Calculated properties

r2SCAN meta-GGA predicts that the 193Ir Mössbauer parameters of Y3Ir3Al [Cmcm] has a mean isomer shift δ with respect to metallic iridium of 1.60 mm/s.
r2SCAN meta-GGA predicts that Ni5Al3Ge2 [Cmcm] has a color coordinate L* of 73, a CIELAB a* of 1, a b* of 3 and a C* value in CIELAB color space of 3.